Tl2Sn2S3 (space group C2/c, no. 15), In_{Sn}, 1 in 8 by RS-DDH -> calculated widest gap near the Fermi level 0.736 eV, calculated gap between filled and empty levels 0.736 eV, net spin moment of the cell 1 μB, largest spin moment on one atom 0.185 μB